B2 Mo3 in P4/mbm | RPBE | DOS within ~0.4 eV of EF 0.527 states/eV per atom
Ir3 O8 Ru1 in Cmmm, neutral oxygen monovacancy (site 1 of 3), 24-atom host supercell | PBE | DOS within ~0.4 eV of EF 0.494 states/eV per atom
Ag2 Al3 Ni1 in P4/mmm, neutral aluminum-on-nickel antisite, 24-atom host supercell | WC | DOS within ~0.4 eV of EF 0.361 states/eV per atom
TiAl2 in I41/amd | TPSS | DOS within ~0.4 eV of EF 0.446 states/eV per atom
Ge3Si3C2 in P3m1, Sb substituting for Ge (next to 1 Ge and 3 Si), 1 in 12 | LAK | DOS within ~0.4 eV of EF 0.133 states/eV per atom
CrB-type calcium monosilicide, scandium dopant on a calcium site, 1/16 substitution | PBEsol | DOS within ~0.4 eV of EF 0.461 states/eV per atom
Ca1 Cu2 O4 Sr1 in P4/mmm, neutral oxygen monovacancy, 32-atom host supercell | PBE+D3(BJ) | DOS within ~0.4 eV of EF 0.175 states/eV per atom
beta-tin-type indium(III) antimonide in I-4m2, mercury dopant on an indium site, biaxial ε∥ = -1% on (001), 25% Hg | BLYP | DOS within ~0.4 eV of EF 0.413 states/eV per atom
TaNbMo2Al12 in Pmmm | LAK | DOS within ~0.4 eV of EF 0.357 states/eV per atom
In4 Mn3 Ni8 Re1 in Pm-3m | PBE | DOS within ~0.4 eV of EF 0.836 states/eV per atom | spin polarization near the Fermi level -8.60 % | largest local magnetic moment (spin contribution) 3.620 Bohr magnetons | MnNi2In–ReNi2In mixing energy (Fm-3m endmembers as reference) -13.53 meV/atom
Ge1 Nb2 Se1 in Imm2 | r2SCAN | DOS within ~0.4 eV of EF 0.267 states/eV per atom
Mg1 Ni1 in Pm-3m | RPBE | DOS within ~0.4 eV of EF 0.481 states/eV per atom
Mo1 N2 W1 in P3m1 | PBE | DOS within ~0.4 eV of EF 0.661 states/eV per atom
Ni3 Pt1 Si8 in P4/mmm, copper dopant on a nickel site (site 1 of 2), 1/6 substitution | BLYP | DOS within ~0.4 eV of EF 0.316 states/eV per atom
Ge4 Si3 Sn1 in P3m1, antimony dopant on a tin site, 1/4 substitution | PBE | DOS within ~0.4 eV of EF 0.140 states/eV per atom
Ca1 Pd5 in P6/mmm, titanium dopant on a calcium site, doped at 1 in 6, biaxially strained by +1.6% in the (0001) plane | r2SCAN | DOS within ~0.4 eV of EF 0.811 states/eV per atom
Ta3AlC2 in P63/mmc, Fe substituting for Al, 25% Fe | PBE | DOS within ~0.4 eV of EF 0.315 states/eV per atom | spin polarization near the Fermi level 1.16 % | total spin moment ms of the cell 1.677 Bohr magnetons | largest local magnetic moment (spin contribution) 1.702 Bohr magnetons
Mo2 S8 Ta1 W1 in Pmm2, neutral tantalum self-interstitial, 24-atom host supercell | PBE | DOS within ~0.4 eV of EF 0.259 states/eV per atom
cubic Laves phase ScIr2, magnesium dopant on a scandium site, 1/8 substitution | PBE | DOS within ~0.4 eV of EF 0.790 states/eV per atom
Ag8 K2 Se3 Te3 in Pmm2, lanthanum dopant on a potassium site (19-fold site), 1/4 substitution | WC | DOS within ~0.4 eV of EF 0.222 states/eV per atom
Au2 Br1 I1 in Amm2, selenium dopant on a bromine site, 1/8 substitution | PBE+D3(BJ) | DOS within ~0.4 eV of EF 0.235 states/eV per atom
ThCr2Si2-type BaPd2As2 in I4/mmm, cobalt dopant on a palladium site, 1/10 substitution | PBEsol | DOS within ~0.4 eV of EF 0.566 states/eV per atom | spin polarization near the Fermi level -5.59 % | total spin moment ms of the cell 0.661 Bohr magnetons | largest local magnetic moment (spin contribution) 0.594 Bohr magnetons
AgLi3 in Fm-3m | r2SCAN | DOS within ~0.4 eV of EF 0.326 states/eV per atom
NiS in P-3m1, Se substituting for S, 1 in 18 | r2SCAN | DOS within ~0.4 eV of EF 0.713 states/eV per atom
Ge1 Pt4 Si3 in Pm | RPBE | DOS within ~0.4 eV of EF 0.261 states/eV per atom
C2 Ge1 Si3 in P21 | r2SCAN | DOS within ~0.4 eV of EF 0.097 states/eV per atom
molybdenum mononitride (MoN) in P63/mmc, neutral molybdenum monovacancy (site 2 of 2), 32-atom host supercell | PBE | DOS within ~0.4 eV of EF 0.413 states/eV per atom
Co3 Cr1 Nb2 in P63/mmc | PBEsol | DOS within ~0.4 eV of EF 1.237 states/eV per atom
C40 niobium disilicide in P6422, arsenic dopant on a silicon site, As doping level: 16.7% | optB88-vdW | DOS within ~0.4 eV of EF 0.320 states/eV per atom
Hf1 O1 Te1 in P3m1 | AM05 (remark: doubtful: the average over energy may be far from the value at the Fermi level itself, and can even change the other way) | DOS within ~0.4 eV of EF 0.428 states/eV per atom
Ag1 Hf2 Sb3 in P-4m2 | r2SCAN (remark: doubtful: the average over energy may be far from the value at the Fermi level itself, and can even change the other way) | DOS within ~0.4 eV of EF 0.433 states/eV per atom
α-titanium | r2SCAN | DOS within ~0.4 eV of EF 1.075 states/eV per atom